GLLB-SC predicts that orthorhombic-II hafnium oxide ((001) biaxial strain, ε = -3%) has a calculated minimum vertical band gap of 5.895 eV. In the lab, unstrained HfO2 (phase not stated) shows a smallest direct gap of 5.9 eV.
HSE06+D3(BJ) gives C6H16ClN (P31c, no. 159) (under 1 GPa) a calculated minimum vertical band gap of 7.715 eV.
TASK gives Hf2PtS6 (hafnium platinum sulfide) (R-3, no. 148) (with the lattice vectors of Hf2PtSe6) a calculated minimum vertical band gap of 2.116 eV.
HSE06@PBE predicts that CaZnO2 (calcium zinc oxide) (Pmmn, no. 59) ((001) biaxial strain, ε = -2.4%) has a calculated minimum vertical band gap of 4.835 eV.
GW (G₀W₀@PBE) predicts that CaZn2O3 (calcium zinc oxide) (P3m1, no. 156) has a calculated minimum vertical band gap of 2.420 eV.
GGA-PBEsol gives pre-perovskite PbTiO3 (I4/m) a calculated minimum vertical band gap of 2.174 eV.
evGW0@r2SCAN predicts that RuO4 (ruthenium tetroxide) (C2/c, no. 15) ((100) biaxial strain, ε = -3%) has a calculated minimum vertical band gap of 5.074 eV.
TASK predicts that Mg6S3SeTe2 (Cm, no. 8) has a calculated minimum vertical band gap of 4.058 eV.